crystal  symmetry  system  functional  remark  result
CO2 adsorbed on Ru/Si-terminated CsCl-type RuSi(110) precovered with 6.2 CO per nm²  -  0.97 nm² cell  rev-vdW-DF2  -  net adsorbate charge (Bader partitioning of the electron density) -0.01 e; change in work function due to adsorption -0.02 eV; largest harmonic frequency of the adsorbed species 2347 1/cm
polar orthorhombic (Pca21) Hf0.75Zr0.25O2 with Ca on 6.25% of the cation sites and compensating vacancies on 3.12% of the O sites  -  stress-free, one quasi-random Hf23Zr7Ca2O62 cell, single domain, axis 1 the long one and 3 along the polarization as counted from fluorite  PBEsol  not checked against measurements  elastic stiffness constant C11 351 GPa; elastic stiffness constant C22 360 GPa; elastic stiffness constant C33 364 GPa; elastic stiffness constant C23 125 GPa; elastic stiffness constant C13 116 GPa; elastic stiffness constant C12 143 GPa
acid-promoted Si-O bond cleavage of Si(CF3)(OH)2-OSiH3 by H3O⁺ in aqueous solution, a cluster model for low-k dielectrics and silane monolayers  -  3 further explicit waters, etchant at 1 mol/L, associative path  ωB97M-V/SMD//B3LYP-D4  this method missed its lab check; probably too high, as the hydronium must stay beside the bond  gas-phase electronic contribution to the activation free energy at 25 °C -17.4 kJ/mol; implicit-solvent correction to the activation free energy at 25 °C 33.4 kJ/mol; ZPE part of the Gibbs barrier (25 °C) 6.4 kJ/mol; ΔH_therm contribution to ΔG‡(25 °C) -4.2 kJ/mol; −TΔS contribution to ΔG‡ at 25 °C 64.4 kJ/mol
slab model of the orthorhombic Pca21 HfO2 (101) surface (free-standing, 8 cation layers)  -  polar axis c, with 1 × (O added as a peroxide) on each face per 36 Å² cell  one-shot HSE06 on r2SCAN+rVV10 orbitals and geometries  not checked against measurements; includes the effect of the field from its faces' net charge; the bare film is only metastable; it may have no barrier to the lower form; only metastable  ΔE_rxn for bare film + O2 → surface peroxide, per O added (negative if exothermic) -0.202 eV
gaseous XeF3  -  name: xenon trifluoride  binary-encounter-Bethe (BEB) theory on G0W0 levels//ωB97X-D3(BJ)  not checked against measurements  k_ion (Maxwellian electrons, k_BT = 2 eV) 4.2e-17 m³/s; k_ion (Maxwellian electrons, k_BT = 3 eV) 5.8e-16 m³/s; k_ion (Maxwellian electrons, k_BT = 5 eV) 5.6e-15 m³/s; k_ion (Maxwellian electrons, k_BT = 10 eV) 4e-14 m³/s
a-GaZnO (Ga:Zn = 2:1)  -  Zn atom (neighbours O at 1.95, 1.96, 2.03 and 2.46 Å; nearest metal Zn at 3.01 Å; 2.07 Å from the defect) at an O vacancy with one H 3.0 Å away (charge 0; as H on metal; the missing O was bonded to 2 Ga and 2 Zn; the metals nearest to the vacant site are Ga at 1.9 Å, Zn at 2.1 Å, Ga at 2.1 Å, Zn at 3.2 Å and Ga at 3.2 Å)  r2SCAN  not checked against measurements; a learned potential made the glass; the isotropic part lacks core polarization; this form is never the stable one in HSE06  A_iso(⁶⁷Zn) 53.2 MHz; principal value of A(⁶⁷Zn) with the smallest magnitude 50.1 MHz; zinc-67 principal hyperfine parameter A of intermediate magnitude 50.5 MHz; principal ⁶⁷Zn hyperfine coupling constant of largest magnitude 59.0 MHz
α-cristobalite SiO2(101) with 4.9 single silanols per nm²  -  band of the C-C stretch of CH bonded to two C and Zr (mixed with the bend of CH bonded to two C and Zr; the higher in wavenumber of 2 such; 2 modes per cell) at the reacting site after the step O-SiMe3* + ZrCp(NMe2)3 → O-Zr(C5H5)(NMe2)2* + SiMe3(NMe2) (earlier: SiMe3(NMe2) binds at O-H and loses NMe2 as HNMe2), 1.6 nm² cell  rev-vdW-DF2  the product may have lower forms  ⟨d⟩ of the stretching bonds 1.421 Å
β-N4Si3  P6_3/m, no. 176  Hf dopant on a Si site (HfSi), charge -2, no free-carrier scattering, averaged over directions  PBEsol (partly with r2SCAN force constants) + T-matrix and Boltzmann transport  the same calculation in r2SCAN missed its lab check on dopants that give free carriers; the defect's scattering is probably a little low; this method makes the pure crystal's conductivity far too high; a defect's relative effect may be much too large  critical defect concentration for a 10% drop in κ_L at 300 K 1.4e+18 cm^-3; critical defect concentration for a 50% drop in κ_L at 300 K 2.2e+19 cm^-3
decomposition of surface-bound CO2 to surface-bound CO and O on Rh(111) already carrying 9.9 O adatoms per nm²  -  1.01 nm² cell  harmonic transition-state theory on r2SCAN+rVV10//rev-vdW-DF2  the same calculation in rev-vdW-DF2 missed its lab check on clean surfaces' barriers; the layer rearranges into a higher form than its reference, and a lower one may exist; the search may have missed a lower arrangement of the layer; the slab's lower magnetic state isn't used  log10 k_b (s⁻¹ per site, unit coverages) at 300 °C 1.0
a-InGaZnO4 (6.9 OH/nm²)  -  band of the bend of OH bonded to two Zn (the lower in wavenumber of 2 such; one mode per cell) at the reacting site before the step O-H* + O-AlCl2* → (O)2AlCl* + HCl (earlier: AlCl3 monomer binds at O-H and loses Cl as HCl), 1.2 nm² cell  PBEsol  not checked against measurements; one small patch, and a learned potential made the glass; other bonds also changed, which the equation doesn't show  per-cell infrared absorption intensity for light polarized normal to the surface 0.4 km/mol
the reaction Al(CH3)2Cl2* → Al(CH3)Cl2* + CH3* on Al-terminated NiAl(100)  -  -  harmonic transition-state theory on RPBE//rev-vdW-DF2  the barrier may be too low, as DFT didn't follow the whole path  log10(k_1/s⁻¹), forward step, T = 200 °C 4.6; log10(k_1/s⁻¹), forward step, T = 300 °C 5.6; log10(k_1/s⁻¹), forward step, T = 400 °C 6.3; log10 k_b (s⁻¹ per site, unit coverages) at 300 °C -2.1
Ti diffusion along the coincidence interface between Mo (110) and the Ta-terminated (0001) face of WC-type TaN  -  matched at 15:14 surface cells, rotated by 0.4°, TaN strained by 1.4% and -0.7%  PBEsol  the same calculation in r2SCAN missed its lab check; an idealized interface  Q = E_f + E_m along [-111] (E_f = 0 if no defect must form) 4.74 eV; Q = E_f + E_m along [1-12] (E_f = 0 if no defect must form) 4.39 eV; activation energy in the easiest direction minus the bulk value 0.01 eV; minimum Q_gb plus segregation energy, relative to lattice diffusion 0.12 eV